When Si substituting for C close to the interface of SiO₂ with the polar 4H-SiC surfaces (distance 3.0 Å into the 4H-SiC layer from interface 2, 4H-SiC C-face (0001̄) / SiO₂, site with 4 bonds to Si) is calculated with r2SCAN meta-GGA (remark: one site in one model; one charge is only metastable; includes a wider rearrangement of the stack; the same calculation in HSE06 missed its lab check), the trap energy E_T − E_V for the +2/+1 transition, with E_V of 4H-SiC is -0.57 eV.